Calculated properties

ZnZrHfN (Amm2), 1/1 superlattice
functional: HSE06
density of states within about 0.4 eV of the Fermi level: 0.329 states/eV per atom

3R-NbS₂
functional: HSE12
density of states within about 0.4 eV of the Fermi level: 0.574 states/eV per atom

BiHgSr (P6₃mc)
functional: TASK
density of states within about 0.4 eV of the Fermi level: 0.419 states/eV per atom

ordered Ba₀.₅Ca₀.₅Ag₂ (Pmmm), 1/1 superlattice
functional: r2SCAN
density of states within about 0.4 eV of the Fermi level: 0.388 states/eV per atom

Sc4Os3Ru3Co2 (R-3m), 1 + 1 superlattice
functional: r2SCAN
density of states within about 0.4 eV of the Fermi level: 0.772 states/eV per atom
spin polarisation near the Fermi level: -19.83 %
largest spin moment on one atom: 1.446 μB

SnCu₃ (I4/mmm)
functional: r2SCAN+D3(BJ)
density of states within about 0.4 eV of the Fermi level: 0.236 states/eV per atom

NiCoPdMoGe₂ (P4mm), 1/1 superlattice
functional: rSCAN
remark: doubtful: the average over energy may be far from the value at the Fermi level itself, and can even change the other way
density of states within about 0.4 eV of the Fermi level: 0.792 states/eV per atom

Zr₂ScLaP₄ (P2₁/m), 2/2 superlattice
functional: PBEsol
density of states within about 0.4 eV of the Fermi level: 0.346 states/eV per atom